Computed values

rev-vdW-DF2 on r2SCAN+rVV10 geometries predicts that one Ne atom in organosilicate glass (SiCOH) with one methyl group to three Si (modelled as Si30C10O55H30) (at one cell's lowest site, centred 2.57 Å from the nearest atom of the undisturbed glass, closest contact Ne to H 2.65 Å) (remark: not checked against measurements; the glass is a bond-switching model) has a solution energy (from the free gas, negative if bound) of -0.06 eV.